Computed values

Calculations on a complex of added oxygen and a trivalent silicon center (back-bonded to three C) near the interface in structural model 3 of SiO<sub>2</sub>-covered polar-face 4H-SiC (distance from interface 1 0.7 Å, within 4H-SiC, (0001) Si-face in contact with SiO<sub>2</sub>) with HSE06 hybrid DFT (remark: one site in one model; a lower structure may be missing; the passivant also bonds to other atoms; the defect moves or rebonds away from this site; this method missed its lab check) yield an E(+1/0) − E<sub>V</sub> in terms of the 4H-SiC valence band edge of 0.09 eV. With TASK, we obtain for interstitial carbon close to the interface of Al<sub>2</sub>O<sub>3</sub> with the (0001) face of 4H-SiC (4H-SiC(0001)/a-Al<sub>2</sub>O<sub>3</sub>, Si face, interface 1, 1.1 Å into a-Al<sub>2</sub>O<sub>3</sub>, with 1 Al + 2 O nearest neighbours in charge state +2 and 3 Al + 1 O in charge state -2) (remark: one site in one model; includes a wider rearrangement of the stack; the defect moves or rebonds away from this site; not converged with the cell's size; its depth differs with its charge; the same calculation in HSE06 missed its lab check) an E(0/-2) − E<sub>V</sub> in terms of the 4H-SiC valence band edge of 2.23 eV.